DFT results

Formula	Method	dTS(ad–Au), shortest, lowest-barrier hop [angstrom]	Height above the topmost atom of the clean surface at the saddle point of the lowest-barrier hop [angstrom]	Bader charge at the transition state of the lowest-barrier hop [e]	Magnitude of the adatom's Hirshfeld magnetic moment (spin only) at the easiest hop's transition state [Bohr magnetons]
Y_1 on Au(111)	r²SCAN+rVV10	2.66	1.94	1.71	0.00